Computed values

Si-site C at the Σ11 symmetric tilt grain boundary with (113) boundary plane and [11̄0] tilt axis in fluorite CoSi₂, preferred segregation site, areal solute density 1/0.94 nm⁻² by r2SCAN meta-GGA -> minimum C-Si distance from the solute 1.88 Å, minimum C-Co distance from the solute 2.13 Å, QTAIM charge of the C solute -2.03 e, volume of the Voronoi polyhedron around the C solute 10.4 Å^3
interstitial C at the coincidence interface of Al3Sc(111) with Si-terminated 3C-SiC(111), site of lowest segregation energy, one solute atom per 1.16 nm², near-coincidence match of 4:13 surface cells, in-plane rotation 13.9°, misfit accommodated by straining SiC 4.1% and 4.1% by r2SCAN meta-GGA (remark: an idealized interface, with no sites tried inside the SiC) -> minimum C-Si distance from the solute 1.82 Å, minimum C-Al distance from the solute 1.89 Å, QTAIM charge of the C solute -2.94 e, volume of the Voronoi polyhedron around the C solute 11.2 Å^3